compound & space group & case & functional & remark & surface energy [J/m²] \\
\hline
Hf2Ti2C3N & R-3m & (11-20) surface, 4.7 Å film & GGA-PBEsol & - & 3.67 \\
TiTaGe2(010) surface & No. 38 & slab thickness = 4.5 Å & PET-OMat-S (machine-learned potential) & doubtful & 1.39 \\